First-principles data

MgZnCd4O6 in Cm was studied in HSE03 (remark: doubtful: it includes the strain energy of another functional's geometry), where its energy of mixing from Mg5ZnO6 and ZnCd5O6 in the P31m structure equals -5.521 meV/atom.